Calculated properties

sodium gold iodide (Na3AuI4) [R-3m]
functional: PBE+D3(BJ)
formation energy per atom: -1.20 eV/atom